Calculated properties

r²SCAN50 run on Al₂CO (aluminum monoxycarbide) (#166) finished: cell volume per atom = 10 Å3/atom